dissociation of adsorbed Al(CH$_{3}$O)Cl into adsorbed AlCl and CH$_{3}$O on the Al-terminated (110) surface of D0₂₃ ZrAl$_{3}$ / rev-vdW-DF2 / TS Al···O distance (bond cleavage) 2.05 Å / absolute value of the transition-state imaginary frequency, frozen slab 58 cm-1 / net QTAIM charge on the adsorbate in the transition state -0.93 e / zero-point energy contribution to the forward activation barrier -0.02 eV
ligand-loss step Al(dmap)(CH$_{3}$)$_{2}$* → Al(CH$_{3}$)$_{2}$* + dmap* on the Al-terminated (100) facet of NiAl, dmap: 1-dimethylamino-2-propoxide / rev-vdW-DF2 / TS Al···O distance (bond cleavage) 2.79 Å / absolute value of the transition-state imaginary frequency, frozen slab 119 cm-1 / net QTAIM charge on the adsorbate in the transition state -1.66 e / zero-point energy contribution to the forward activation barrier -0.03 eV
acac dissociation from adsorbed AlH(acac) on Al-terminated Ni$_{2}$Al$_{3}$(10-11), acac: acetylacetonate / rev-vdW-DF2 / TS Al···O distance (bond cleavage) 2.00 Å / absolute value of the transition-state imaginary frequency, frozen slab 100 cm-1 / net QTAIM charge on the adsorbate in the transition state -2.07 e / zero-point energy contribution to the forward activation barrier -0.05 eV